DFT results

Formula  Space group  Case  Theory  Maximum local spin moment [Bohr magnetons]
MgVO3  Cmcm  (110) surface, 4.7 Å slab  HSE06  0.642